1. gas-phase reaction PtClI(CO)2 + HI → PtI2(CO)2 + HCl: r2SCAN-D4//ωB97X-D3(BJ) (remark: the same calculation in ωB97M-V missed its lab check on activation energies) enthalpy of the singlet transition state relative to the separated reactants at 298 K 39.3 kJ mol⁻¹
2. Ru(0001) with 0.25 ML of O in hcp hollows, (2×2), gain peak (mostly the antisymmetric N-C stretch of CH3 bonded to N) in the infrared difference spectrum (after less before, reacting groups only, field normal to the surface, 20 cm-1 line width) of the step Hf(NMe2)4 → Hf(NMe2)3* + NMe2*, 1.0 nm² cell: r2SCAN+rVV10 (remark: not checked against measurements; the product may have lower forms) increase in IIR per cell, reported as one line of the same peak amplitude 7.1 km/mol
3. amorphous SiO2 with 4.1 OH per nm², reaction (O)2Si(OEt)2* + H2O → (O)2Si(OH)(OEt)* + EtOH (co-reactant's ligand exchange; following O-H* + Si(OEt)4 → O-Si(OEt)3* + EtOH and then O-H* + O-Si(OEt)3* → (O)2Si(OEt)2* + EtOH; the grafted Si is bonded to two O of the surface), 1.45 nm² cell: HSE06-D3(BJ)//r2SCAN+rVV10 with a CCSD(T) cluster correction (remark: r2SCAN+rVV10 missed its lab check on barriers; one patch of a glass that a learned potential made) activation energy from the adsorbed state 1.45 eV, transition-state energy relative to the separated reactants 0.98 eV, reverse barrier from the adsorbed products 1.37 eV
4. AlTiN2 [I4_1/amd], bound Br–vacancy pair, with the vacancy on the Ti site,: r²SCAN (remark: not checked against measurements; the small cell strains the interstitial, raising its energy; the lone vacancy reconstructs, with one Al atom moved from its own site to a site of Ti) log₁₀(N_vac/N_host) for a trapped Br fraction of 0.5 at T = 100 °C -29.4, log₁₀(N_vac/N_host) for a trapped Br fraction of 0.5 at T = 400 °C -16.2, log₁₀(N_vac/N_host) for a trapped Br fraction of 0.5 at T = 800 °C -10.1